[HISS] Pd9GaSn2 intermetallic [No. 123]: bulk modulus B = 169 GPa
[r2SCAN] beryllium mercury sulfide (BeHg3S4) [No. 215]: bulk modulus B = 67 GPa
[PET-OMat-S (machine-learned potential)] Sc4CSeS2 [No. 139]: bulk modulus B = 99 GPa
[PBEsol] silver lead tin chloride (Ag2PbSnCl6) [No. 146]: bulk modulus B = 29 GPa
[SevenNet-l3i5 (machine-learned potential)] V4AlC2P [No. 187]: bulk modulus B = 173 GPa
[PBEsol] zirconium tungsten cobalt silicide (ZrWCoSi2) [No. 119]: bulk modulus B = 192 GPa
[PBEsol] Ba3Si2GeO9 [No. 166]: bulk modulus B = 138 GPa
[PBEsol] CdCuSi2P4 [No. 82]: bulk modulus B = 91 GPa